r2SCAN + defect scattering theory run on ScAl₃ (Pm3̄m), substitutional Ar on the Al site (Ar_{Al}) (remark: not checked against measurements) finished: dilute-limit defect resistivity per at.% = 24.6 μΩ cm per at.%